Simulation summary

GaN, point defect Cr(Ga), charge +1, spin 1, about C3v symmetry, nucleus: Ga with 4 N at 1.93 to 1.99 Å, 3.2 Å from the atom with the most spin, mean of 6 alike by PBEsol on HSE06 geometries (remark: the isotropic part lacks core polarization) => isotropic ⁶⁹Ga hyperfine coupling a 33.7 MHz, axial ⁶⁹Ga hyperfine coupling b (A∥ = a + 2b) 1.93 MHz
N2H4* → 2 NH2* on Cp-precovered Mo(110) (2.3 Cp/nm²), supercell area of 1.75 nm² by optB88-vdW//rev-vdW-DF2 (remark: the same calculation in rev-vdW-DF2 missed its lab check on clean surfaces' barriers) => activation barrier from the adsorbed reactant 0.17 eV, reverse activation barrier from the separately adsorbed products 3.09 eV
β-phase Si3N4(0001) with surface group densities of 6.0 nm⁻² (NH2) and 6.0 nm⁻² (NH), reaction N-H* + Hf(NMe2)4 → N-Hf(NMe2)3* + HNMe2 (first ligand exchange), 1.50 nm² supercell by transition-state theory on ωB97M-V//r²SCAN+rVV10 (remark: r2SCAN+rVV10 missed its lab check on barriers) => log10 of the rate constant of crossing the barrier in s⁻¹ (from the adsorbed state, 100 °C) 2.6, log10 of the rate constant of crossing the barrier in s⁻¹ (from the adsorbed state, 200 °C) 4.7, log10 of the rate constant of crossing the barrier in s⁻¹ (from the adsorbed state, 300 °C) 6.1, log10 of the rate constant of crossing the barrier in s⁻¹ (from the adsorbed state, 400 °C) 7.1
single Si dopant replacing a host atom 4.4 Å under the Ru(10-11) surface by RPBE on rescaled rev-vdW-DF2 geometries (remark: the same calculation in rev-vdW-DF2 missed its lab check on pure metals) => substitution energy (Si taken from solid Si, Ru returned to solid Ru) -0.41 eV
diamond cubic Si (Fd-3m), Mg on Si's site, charge +1, spin 3/2, about Td symmetry by r²SCAN on HSE06 geometries (remark: such values missed their lab check; a mean over unlike nuclei or directions; not corrected for spin contamination; values under 150 MHz may be the supercell's) => zero-field splitting D (spin-spin part only) 0.00 MHz, size of the zero-field splitting E (spin-spin part only) 0.00 MHz
freestanding rutile-type GeO2 (P42/mnm) nanosheet with (110) faces and a thickness of 4 cation layers, (2×1) surface cell of 36 Å², 1 H2O adsorbed per side by r²SCAN+rVV10 (remark: this method missed its lab check) => surface energy (mean of both faces, relative to the crystal and free H2O at 0 K) 0.71 J/m², energy change from the bare film (per H2O taken up, negative if favorable) -1.585 eV
reaction of HCl with NbO(OH)2–ONbO(OH)2 (model compound for Nb2O5) that cleaves the Nb–O linkage in aqueous solution, 3 extra explicit H2O, [preassociated etchant] = 1 M, via initial coordination of the entering group to the metal by ωB97M-V/SMD//B3LYP-D4 (remark: this method missed its lab check; the metal has fewer neighbors than in many solids, so may react far more easily than its film; the metal may hold too few waters; ωB97M-V's barriers on metals are below measured ones; forms with a further bridge, which can be much lower, were left out) => gas-phase electronic part of the Gibbs energy barrier at 25 °C -15.9 kJ/mol, continuum solvation part of the Gibbs energy barrier at 25 °C 81.2 kJ/mol, zero-point part of the Gibbs energy barrier at 25 °C -6.8 kJ/mol, thermal enthalpy part of the Gibbs energy barrier at 25 °C -2.4 kJ/mol, entropic (-TΔS) part of the Gibbs energy barrier at 25 °C 2.8 kJ/mol
a-HfO2 (6.7 OH/nm²), dichlorobis(cyclopentadienyl)hafnium adsorbed on a full inhibitor layer of bis(dimethylamino)dimethylsilane (bound by SiMe2(NMe2)2 + H* → SiC4H12N* + C2H7N; 1.7 per nm²), supercell area 1.19 nm², p_gas = 10 Pa by transition-state theory on ωB97M-V//r²SCAN+rVV10 (remark: not checked against measurements; one patch of a glass that a learned potential made; with estimated vibrations) => log10 of the equilibrium fractional coverage by the intact molecule, ignoring reactions (250 °C) -7.1
aqueous cleavage of the Si-O bond of Si(OH)2-O in the ring Si(OH)2O(Si(OH)2O) (a cluster model of strained SiO2) by HF with H3O⁺, 3 extra explicit H2O, [preassociated etchant] = 1 M, associative mechanism by ωB97M-V/SMD//B3LYP-D4 (remark: this method missed its lab check; the change with temperature is unreliable) => Gibbs energy barrier at 80 °C (largest rise from the reactants or any minimum reached first) 41.1 kJ/mol, log10 of the Eyring rate per bond in s⁻¹ (80 °C, 1 mol/L of preassociated etchant) 6.8
4H-SiC, As(Si)-C(Si) complex, 4H polytype, charge +1, C1 symmetry, local vibrational mode: the 5th highest of 6 found about its light atoms, mainly a stretch of C-C, in a phonon gap by r2SCAN meta-GGA (remark: its lab check passed, but had no case like this; the defect has a further local mode, which wasn't calculated) => isotope shift of the harmonic wavenumber (¹³C in place of ¹²C at the defect's C) -3.0 cm-1, isotope shift of the harmonic wavenumber (¹³C in place of ¹²C at a C 1.69 Å from the defect's C) -12.3 cm-1
gas-phase reaction As(NMe2)3 → AsH(NMe2)2 + MeN=CH2 by r²SCAN-D4//PBE0-D3(BJ) (remark: not checked against measurements) => reaction enthalpy at 298 K 103.4 kJ/mol
CH3 adsorbed on Cu(111), supercell area of 0.9 nm² by RPBE//rev-vdW-DF2 (remark: a forced packing, past saturation) => mean adsorption energy per adsorbate (negative if bound) (12.2 per nm²) -0.14 eV
clean hexagonal La2O3(0001), C atom (in C2H6N; bonded to 3 H and N, and to La of the surface; C-N 1.45 Å, C-surface La 3.11 Å) of the adsorbed product of the step Hf(NMe2)4 → Hf(NMe2)3* + NMe2*, coverage 0.83 × 10¹⁴ cm⁻² by r²SCAN ΔSCF on r²SCAN+rVV10 geometries (remark: its lab check passed, but had no case like this; the product may have lower forms; a little less sure, as it converged slowly) => core-level C 1s binding energy (from the vacuum level of the adsorbate-free surface, calibrated to one measured line) 290.30 eV
vacant O site in low-density amorphous InGaZnO4 (mass density 5.24 g/cm³), site-averaged by HISS + transition-state theory with r²SCAN prefactors (remark: a learned potential made the glass; not checked against measurements; in r2SCAN it would probably ionise first at most sites; a larger cell would probably lower r2SCAN's barrier at most sites) => log10 of the lowest-barrier hop's rate per second (charge 0, the vacancy moves, at 100 °C) -9.8, log10 of the lowest-barrier hop's rate per second (charge 0, the vacancy moves, at 250 °C) -3.1, log10 of the lowest-barrier hop's rate per second (charge 0, the vacancy moves, at 400 °C) 0.7
FeH2(CO)⁻ + CO⁺ ion-pair channel of gas-phase FeH2(CO)2 under electron impact by PBE0-D3(BJ)//ωB97X-D3(BJ) (remark: not checked against measurements) => thermochemical threshold energy at 0 K 13.72 eV
the reaction SiI2OCH(CH2N(CH3)2)(CH3)* → SiIOCH(CH2N(CH3)2)(CH3)* + I* on Si-terminated NiSi2(111) by optB88-vdW//rev-vdW-DF2 (remark: the same calculation in rev-vdW-DF2 missed its lab check) => activation barrier from the adsorbed reactant 0.55 eV
gaseous BrF4⁺, singlet, cation of: bromine tetrafluoride by ωB97X-D3(BJ) => zero-point energy 0.292 eV, lowest harmonic wavenumber 157 cm-1, highest harmonic wavenumber 792 cm-1
gas-phase reaction WO2Et2 → WO2Et + Et by a collision-limit estimate on PBE0-D3(BJ) (remark: not checked against measurements) => log10 of an upper bound on the high-pressure rate constant in s⁻¹ (200 °C) -13.9, log10 of an upper bound on the high-pressure rate constant in s⁻¹ (300 °C) -8.1, log10 of an upper bound on the high-pressure rate constant in s⁻¹ (400 °C) -4.0
SnF4(001) facet, ligand transfer F* + SiCl2(CH3)2 → Cl* + SiFCl(CH3)2, which hands Cl to a top Sn atom (originally bonded to 6 F), 1.65 nm² supercell by transition-state theory on ωB97M-V//r²SCAN+rVV10 (remark: r2SCAN+rVV10 missed its lab check on barriers; a higher saddle may lie on the way) => log10 of the rate of crossing the barrier in s⁻¹ (from the gas at 1 Torr, per free site, 150 °C) -5.4, log10 of the rate of crossing the barrier in s⁻¹ (from the gas at 1 Torr, per free site, 250 °C) -4.4, log10 of the rate of crossing the barrier in s⁻¹ (from the gas at 1 Torr, per free site, 350 °C) -3.7, log10 of the rate constant of crossing the barrier in s⁻¹ (from the adsorbed state, 150 °C) 4.6, log10 of the rate constant of crossing the barrier in s⁻¹ (from the adsorbed state, 250 °C) 6.2, log10 of the rate constant of crossing the barrier in s⁻¹ (from the adsorbed state, 350 °C) 7.3
Ir, migration of the Ag(Ir)–V(Ir) pair, path: the lowest for long-range travel by DFT (PBEsol) => migration barrier 2.81 eV
bare Co(0001), Hf(NO3)4 adsorbed, 0.84 nm² cell by transition-state theory on rev-vdW-DF2//r²SCAN+rVV10 (remark: this method missed its lab check on desorption; a lower, reacted state exists) => Arrhenius activation energy of molecular desorption (250 °C) 2.05 eV, log10 of the rate constant of molecular desorption in s⁻¹ (150 °C) -4.9, log10 of the rate constant of molecular desorption in s⁻¹ (250 °C) -0.2, log10 of the rate constant of molecular desorption in s⁻¹ (350 °C) 3.0, log10 of the rate constant of molecular desorption in s⁻¹ (450 °C) 5.2
α-cristobalite SiO2(101) surface with 4.9 single silanol groups per nm², band of the O-C stretch of CH3 bonded to O (the 2nd highest in wavenumber of 3 such; one mode per cell) at the reacting site after the step O-H* + Hf(OMe)4 → O-Hf(OMe)3* + MeOH, 1.6 nm² surface cell by rev-vdW-DF2 (remark: the product may have lower forms) => mean length of the stretching bonds 1.422 Å
(H2)_i in a-GaZnO (Ga:Zn = 1:5), average over sites adjacent to voids by DD-PBE0 + transition-state theory with r²SCAN prefactors (remark: a learned potential made the glass; not checked against measurements) => log10 of the lowest-barrier hop's rate per second (charge 0, from H2 to one H on metal and a hydroxyl, at 100 °C) 5.3, log10 of the lowest-barrier hop's rate per second (charge 0, from H2 to one H on metal and a hydroxyl, at 250 °C) 7.2, log10 of the lowest-barrier hop's rate per second (charge 0, from H2 to one H on metal and a hydroxyl, at 400 °C) 8.2
the intermediate in the aqueous cleavage of the Si-O bond of Si(CH(CH3)2)(OH)2-OSiH3 (a cluster model of a low-k film or a silane's monolayer) by water (helped by H3PO4), 3 further explicit waters, etchant at 1 mol/L, associative path; at this point: adduct by B3LYP-D4/C-PCM => Si-O distance (bond to the leaving group) 1.886 Å